harmonic transition-state theory on r2SCAN+rVV10//rev-vdW-DF2 predicts that the reaction HCOOH* → CHOH* + O* on Rh(111) precovered with 2.5 Me-amd per nm² (1.57 nm² cell, Me-amd: N,N'-dimethylacetamidinate) (remark: the same calculation in rev-vdW-DF2 missed its lab check on clean surfaces' barriers; the barrier may be too high, as the path starts above the reactants' lowest state; the slab's lower magnetic state isn't used) has a log10 of the forward rate coefficient in s⁻¹ at 200 °C of 1.1, a log10 of the forward rate coefficient in s⁻¹ at 300 °C of 2.8, a log10 of the forward rate coefficient in s⁻¹ at 400 °C of 4.0 and a log10 k_b (s⁻¹ per site, unit coverages) at 300 °C of 4.6.
harmonic transition-state theory on r2SCAN+rVV10//rev-vdW-DF2 predicts that the reaction HI* → H* + I* on Mo(110) precovered with 2.3 (Cp) per nm² (1.75 nm² cell) (remark: the same calculation in rev-vdW-DF2 missed its lab check on clean surfaces' barriers; the saddle is mainly another motion than the bond's breaking) has a log10 of the forward rate coefficient in s⁻¹ at 200 °C of 12.6, a log10 of the forward rate coefficient in s⁻¹ at 300 °C of 12.7, a log10 of the forward rate coefficient in s⁻¹ at 400 °C of 12.7 and a log10 k_b (s⁻¹ per site, unit coverages) at 300 °C of -11.2.
harmonic transition-state theory on rev-vdW-DF2 gives the HCHO* → CH2* + O* step on the (0001) facet of Ru precovered with 1.3 hfac per nm² (1.59 nm² cell, hfac: hexafluoroacetylacetonate) (remark: this method missed its lab check on clean surfaces' barriers) a log10 of the forward rate coefficient in s⁻¹ at 200 °C of 4.7, a log10 of the forward rate coefficient in s⁻¹ at 300 °C of 6.2, a log10 of the forward rate coefficient in s⁻¹ at 400 °C of 7.3 and a log10 k_b (s⁻¹ per site, unit coverages) at 300 °C of -5.6.
harmonic transition-state theory on RPBE//rev-vdW-DF2 gives the reaction cyclo[C(CH2CH3)(O)CHCCHCH]* → cyclo[C(CH2CH3)(O)CHCCCH]* + H* on Ir(100) a log10 of the forward rate coefficient in s⁻¹ at 200 °C of 8.9, a log10 of the forward rate coefficient in s⁻¹ at 300 °C of 9.7, a log10 of the forward rate coefficient in s⁻¹ at 400 °C of 10.2 and a log10 k_b (s⁻¹ per site, unit coverages) at 300 °C of 8.1.